DFT results

| compound | symmetry | case | theory | remark | result |
|---|---|---|---|---|---|
| SnSiGe2O8 | P-1, no. 2 | +0.5% isotropic strain within the (001) plane | HSE06@PBE | - | calculated energy band gap 3.7 eV |
| calcite CaCO3 | R-3c, no. 167 | +2.25% shear, axes [1-100] and [0001] | LAK | doubtful | electron band mass 1.63 m_e |